At the r²SCAN level, a near-interface Ga dangling bond backed by three N, HfO2 on GaN(0001) (0.7 Å into the GaN from its (0001) gallium-face interface with HfO2 (interface 1)) (remark: one site in one model; one charge is only metastable; the same calculation in HSE06 failed its lab check on Si and SiC) shows an E(0/-1) − EV, with EV of GaN of 2.68 eV.
According to DFT-LDA, multilayer WSe2 with 6 layers ordered AbA, BcB, CaC, AbA, BcB, CaC from the bottom up (site order: bottom to top, uppercase = anion) (remark: not checked against measurements) has a valence band edge Ev relative to the vacuum above the top surface of -5.162 eV and a conduction band minimum relative to the top vacuum level of -4.306 eV.
According to ωB97M-V//ωB97X-D3(BJ), the gas-phase dissociation SeO2Cl2⁻ → SeOCl2⁻ + O (remark: not checked against measurements) has a D(0 K) of 2.88 eV.
At the rev-vdW-DF2 level, RuO4 adsorbed on TiN(111), with a full layer of NH in the places of the next N (coverage 1.08 per nm², intact) (remark: not checked against measurements; an idealized termination; a bond of the surface opens) shows an adsorption energy (negative if bound) of -2.09 eV.
According to RPBE ΔSCF on r2SCAN+rVV10 geometries, a C atom (bonded to 3 H and C; one of 2 alike) of intact adsorbed iPrOH on Mo(110)-(2×1) with 0.5 ML of O in threefold hollow sites (θ = 0.89 nm⁻²) (remark: not checked against measurements; the hole is probably overscreened in this small cell) has a core-level C 1s binding-energy shift (relative to C bonded to 3 H and C in gaseous iPrOH, after adding the adsorbate-free surface's work function) of -0.32 eV.
At the r2SCAN+rVV10 level, a 5-atom Cu cluster on bare InP(110) (remark: this method missed its lab check; reactions weren't searched for, so a lower one may exist) shows an energy of the surface-bond-breaking configuration relative to the lowest-energy intact configuration of -0.72 eV.
At the r2SCAN+rVV10 level, one CH4 molecule on free-standing monolayer h-BN with a ten-atom hole (two fused rings) whose 8 rim atoms each carry one H (the relaxed defect's two sides differ, and one is called the upper) shows a ZPE corr. at the pass-through TS vs. free gas of 0.062 eV.
According to r²SCAN, a Zn atom (bonded to 4 O at 1.88 to 2.07 Å) in a-In–Ga–Zn–O with cation ratio In:Ga:Zn = 5:1:6 (pristine, quenched model 4) (remark: such values missed their lab check; a learned potential made the glass) has a ⁶⁷Zn C_Q of -26.0 MHz and a quadrupolar asymmetry of 0.66.